Calculated properties

clean Mo(110) vs. a-Si3N4 bearing 4.3 NH2/nm² and 4.3 NH/nm², initial uptake of bis(tert-butylimido)bis(dimethylamido)molybdenum after the inhibitor (dimethylamino)trimethylsilane (100 Pa; a full layer wherever it stays), P_prec = 10 Pa by transition-state theory on optB88-vdW//r2SCAN+rVV10 (no better than guessing on published processes) (remark: r2SCAN+rVV10 missed its lab check on sticking probabilities; first steps on ideal surfaces, not a film's selectivity; one patch of a glass that a learned potential made; the limits are for a further step that takes 1 s or no time; the slab has a lower form; this approach missed its lab check on selectivity; uptake on Mo(110) may be too low) => lower limit of log10 of the uptake rate on Mo(110) over that on Si3N4 (350 °C) -10.6, upper limit of log10 of the uptake rate on Mo(110) over that on Si3N4 (350 °C) -8.2